First-principles data

a mean-field microkinetic model on optB88-vdW//rev-vdW-DF2 (worse than guessing on published processes) gives thermal (plasma-free) ALD of Ru on Ru(0001), Ru(CH2CHCHCH2)(CO)3 + H2O chemistry (doses: 10 Pa for 2 s then 100 Pa for 10 s, with 5 s purges) (remark: this model missed its lab check; the precursor already loosens a ligand as it lands; the model has no sink for the precursor's carbon, so any that stays limits growth; no growth of Ru, with solid C favoured; that may be false, as this functional puts deposition too far uphill) a net Ru growth per cycle (100 °C) of 0.00 atoms/nm² and a net Ru growth per cycle (200 °C) of 0.00 atoms/nm².
r2SCAN-D4//ωB97X-D3(BJ) predicts that gas-phase abstraction from WF6 by SiCl3 to form WF5 and SiCl3F (remark: the same calculation in ωB97M-V missed its lab check on activation energies; strong spin-orbit coupling is left out) has an activation enthalpy at 298 K (from separated reactants, doublet path) of -1.8 kJ/mol.
ωB97M-V/C-PCM//B3LYP-D4 gives the aqueous cleavage of the Si-H bond of Si(SiH3)2(OH)-H (a cluster model of silicon) by HF (3 further explicit waters, etchant at 1 mol/L, associative path) (remark: this method missed its lab check) a Gibbs energy of the reactant complex relative to the separated reactants (25 °C) of 22.1 kJ/mol, a Gibbs energy of the intermediate relative to the separated reactants (adduct, 25 °C) of 69.3 kJ/mol, a Gibbs energy of the second transition state relative to the separated reactants (Si-H breaks and H transfer, 25 °C) of 70.5 kJ/mol and a Gibbs energy of the product complex relative to the separated reactants (25 °C) of -71.5 kJ/mol.
r²SCAN gives a Zn atom (bonded to 4 O at 1.95 to 2.06 Å) in a-In–Ga–Zn–O with cation ratio In:Ga:Zn = 2:1:1 (defect-free quenched configuration #3) (remark: such values missed their lab check; a learned potential made the glass) a quadrupole coupling C_Q of ⁶⁷Zn of -19.6 MHz and a field-gradient asymmetry η of 0.86.
r2SCAN+rVV10 gives a lone platinum adatom on Pt(100) (remark: this method missed its lab check on barriers) a hopping diffusion barrier in the easiest direction of 1.111 eV and a barrier for exchange with a surface atom of 0.408 eV.
HSE predicts that an interstitial O2 molecule in amorphous In-Ga-Zn oxide (In:Ga:Zn = 5:1:3) (at a site beside a void where it rests at charge 0 as a triplet O2 molecule, with O bonded to no metal, and O bonded to no metal, Fermi level at the conduction band minimum, against O2 gas) (remark: a learned potential made the glass; not checked against measurements, and a related check on crystals missed; without dispersion; one site in one model) has a formation energy (charge 0) of 0.77 eV, a formation energy (charge -1) of 0.67 eV and a formation energy (charge -2) of 0.96 eV.
transition-state theory on r2SCAN+rVV10 gives the reaction O-Zr(C5H5)(NMe2)2* + O3 → O-Zr(NMe2)2(C5H5O3)* (oxidant's insertion; following O-H* + ZrCp(NMe2)3 → O-Zr(C5H5)(NMe2)2* + HNMe2; the grafted Zr is bonded to two O of the surface) on hydroxylated monoclinic ZrO2(-111), with 4.5 bridging OH per nm² (1.33 nm² cell) (remark: not checked against measurements; a higher saddle may lie on the way; one determinant describes ozone poorly) a log10 of the rate of crossing the barrier in s⁻¹ (from the gas at 1 Torr, per free site, 400 °C) of 1.5.
LAK on r2SCAN geometries predicts that a Zn atom (neighbours O at 1.92, 1.97, 2.00 and 2.00 Å; nearest metal Ga at 3.08 Å; 4.64 Å from the defect) at an O vacancy (charge +1; the missing O was bonded to 1 Ga and 2 Zn; nearest metals Ga at 1.8 Å, Zn at 1.9 Å, Zn at 2.6 Å, Zn at 2.8 Å and Zn at 2.9 Å) in amorphous Ga-Zn oxide (Ga:Zn = 1:5) (remark: a learned potential made the glass; this form is never the stable one in HSE06) has a net s spin on the atom (in its PAW sphere) of 0.003 electrons, a net p spin on the atom (in its PAW sphere) of 0.003 electrons and a net d spin on the atom (in its PAW sphere) of 0.001 electrons.
rev-vdW-DF2//r2SCAN+rVV10 predicts that the reaction MoOF4 → MoF4* + O* at a full inhibitor layer of aniline (bound by aniline → C6H6N* + ½ H2; 2.0 per nm²) on bare W(110) (1.48 nm² cell) (remark: not checked against measurements) has a transition-state energy (relative to the separated reactants) of -3.76 eV, a shift of the transition-state energy by the inhibitor (inhibited less uninhibited surface, each at its best site) of -0.17 eV and a reaction energy (from the separated reactants to the adsorbed products) of -4.41 eV.
ωB97M-V//ωB97X-D3(BJ) gives the gas-phase dissociative ionization e⁻ + Mg(vinyl)2 → Mg(vinyl)⁺ + C2H3 + 2 e⁻ (remark: not checked against measurements) a thermochemical threshold energy at 0 K of 9.76 eV.
LAK on r2SCAN geometries predicts that an O atom (bonded to 1 Ga and 2 Zn at 1.82 to 2.02 Å) in a-In–Ga–Zn–O with cation ratio In:Ga:Zn = 1:4:1 (defect-free quenched configuration #2) (remark: such values missed their lab check; a learned potential made the glass) has a quadrupole coupling C_Q of ¹⁷O of 4.11 MHz.
rev-vdW-DF2 predicts that the band of the skeletal bend at N bonded to two C, Hf and Si (mixed with the skeletal bend at Si bonded to N and three Si; Hf-N stretch of N bonded to two C, Hf and Si; one mode per cell) at the reacting site after the step Hf(NEtMe)4 → Hf(NEtMe)3* + NEtMe* on clean (100) face of silicon with p(2×2)-ordered buckled dimers (1.2 nm² per periodic cell) (remark: not checked against measurements; the product may have lower forms) has an infrared intensity (per cell, field normal to the surface) of 0.1 km/mol.
PBEsol ΔSCF on r2SCAN+rVV10 geometries gives a C atom (in C2H6N; bonded to 3 H and N; one of 2 alike) of the adsorbed product of the step Hf(NMe2)4 → Hf(NMe2)3* + NMe2* on uncovered (111) face of iridium (adsorbate coverage of 0.98 per nm²) (remark: its lab check passed, but had no case like this; the product may have lower forms) a core-level C 1s binding energy (from the Fermi level, calibrated to one measured line) of 285.06 eV.
r2SCAN+rVV10 gives the band of the bend of SiH bonded to two Ge and Si (2 modes per cell) at the reacting site before the step Si-H* + MoO2Cl2 → Si-MoO2Cl* + HCl on Si0.5Ge0.5(100)-(2×1), with one H on each dimer atom (1.2 nm² cell) (remark: one random arrangement of the alloy) a harmonic wavenumber of the band's lowest mode of 602 cm-1 and a harmonic wavenumber of the band's highest mode of 619 cm-1.
r2SCAN-D4//ωB97X-D3(BJ) predicts that the electron-induced dipolar dissociation of gaseous IrCl3Br into Cl⁻ and IrCl2Br⁺ (remark: not checked against measurements; a ground state's spin is unsure) has a thermochemical threshold energy at 0 K of 8.15 eV.
transition-state theory on rev-vdW-DF2//r2SCAN+rVV10 predicts that the reaction Ru(chd)(CO)3 → Ru(chd)(CO)2* + CO (Ru(chd)(CO)3 = tricarbonyl(1,3-cyclohexadiene)ruthenium) at a full inhibitor layer of acetic acid (bound by AcOH + OH* → C2H3O2* + H2O; 0.7 per nm²) on methylated amorphous SiO2 with 2.8 × 10¹⁴ Si-CH3/cm² and 1.4 × 10¹⁴ OH/cm² (SiOCH model) (1.45 nm² slab cell, gas phase at 10 Pa) (remark: not checked against measurements; one patch of a glass that a learned potential made; the slab may have a lower form; with estimated vibrations) has a Arrhenius activation energy of desorption of the gaseous product (250 °C) of 0.19 eV and a log10 of the rate constant of desorption of the gaseous product in s⁻¹ (250 °C) of 12.9.
HSE06 (partly with r2SCAN force constants) + T-matrix and Boltzmann transport predicts that a Pt_Al center in wurtzite aluminum nitride (neutral defect with 3 unpaired electrons, concentration 1 × 10²⁰ cm⁻³) (remark: the same calculation in r2SCAN missed its lab check; leaves out scattering by the defect's spin or reorientation) has a mean phonon-defect scattering rate (2 THz) of 97 ns⁻¹, a mean phonon-defect scattering rate (3 THz) of 97 ns⁻¹, a mean phonon-defect scattering rate (4 THz) of 41 ns⁻¹, a mean phonon-defect scattering rate (6 THz) of 46 ns⁻¹, a mean phonon-defect scattering rate (8 THz) of 82 ns⁻¹ and a mean phonon-defect scattering rate (12 THz) of 100 ns⁻¹.
ωB97M-V/SMD//B3LYP-D4 gives the ZrF3-NHZr(OH)3 + H2O2 reaction (aq, Zr–N cleavage, O–O retained, cluster model of oxidized Zr nitride surface) (pathway with the entering group first bound to the metal, at 1 M etchant with 3 more explicit waters) (remark: this method missed its lab check; the metal has fewer neighbors than in many solids, so may react far more easily than its film; the metal may hold too few waters; ωB97M-V's barriers on metals are below measured ones; forms with a further bridge, which can be much lower, were left out) a gas-phase electronic part of the Gibbs energy barrier at 25 °C of 5.5 kJ/mol, a continuum solvation part of the Gibbs energy barrier at 25 °C of 57.9 kJ/mol, a zero-point part of the Gibbs energy barrier at 25 °C of -9.4 kJ/mol, a thermal enthalpy part of the Gibbs energy barrier at 25 °C of 0.6 kJ/mol and an entropic (-TΔS) part of the Gibbs energy barrier at 25 °C of -1.8 kJ/mol.
HSE06 on r2SCAN+rVV10 geometries gives a 5-layer stack of WSe2 in AbA BcB CaC AbA BaB stacking (sites labeled bottom to top, uppercase for anions and lowercase for cations) (remark: not checked against measurements) a calculated band gap of 1.62 eV.
DD-r2SCAN + one-dimensional multiphonon theory with HSE06 coupling predicts that N on Ga's site in wurtzite GaN in P63mc (net spin 1 μB at charge +1 and 0 μB at charge 0) (remark: other routes probably dominate; depends on where the coupling is taken; such values missed their lab check badly, and real capture can be far faster) has a direct multiphonon capture cross-section at 300 K (electron capture at charge +1) of 6.1e-20 cm².
r2SCAN on HSE06 geometries gives N on O's site next to N on O's site in alpha-Al2O3 in R-3c (charge -1, spin 1/2, about C1 symmetry, nucleus: Al with 5 O at 1.87 to 2.01 Å and 1 N at 1.98 Å, 1.98 Å from the atom with the most spin) a net spin on the atom (in its Voronoi cell) of 0.007 electrons.
transition-state theory on optB88-vdW//r2SCAN+rVV10 (no better than guessing on published processes) predicts that the initial uptake of (2,4-dimethylpentadienyl)(ethylcyclopentadienyl)ruthenium after the inhibitor 3-hexyne (100 Pa; a full layer wherever it stays) on bare Ru(0001) vs. a-SiO2 (4.1 OH/nm²) (precursor gas at 10 Pa) (remark: r2SCAN+rVV10 missed its lab check on sticking probabilities; first steps on ideal surfaces, not a film's selectivity; one patch of a glass that a learned potential made; the limits are for a further step that takes 1 s or no time; the slab has a lower form; this approach missed its lab check on selectivity; uptake on Ru(0001) is rough; uptake on SiO2 is rough) has a lower limit of log10 of the uptake rate on Ru(0001) over that on SiO2 (150 °C) of -22.4 and a upper limit of log10 of the uptake rate on Ru(0001) over that on SiO2 (150 °C) of -18.1.
r2SCAN+rVV10 predicts that the 180-degree domain wall lying in the (100) plane of tetragonal PbTi0.833Hf0.167O3 (one random 180-site configuration) (remark: not checked against measurements) has a wall energy of 160 mJ/m² and a mean barrier for the wall to move one step, held flat of 63 mJ/m².
GGA-PBEsol gives pyrite-type palladium diantimonide (cell and coordinates from the r²SCAN meta-GGA) a ballistic conductance per area (across the (001) plane) of 0.269 ×10¹⁵ S/m², a ballistic conductance per area (across the (110) plane) of 0.274 ×10¹⁵ S/m² and a ballistic conductance per area (across the (111) plane) of 0.274 ×10¹⁵ S/m².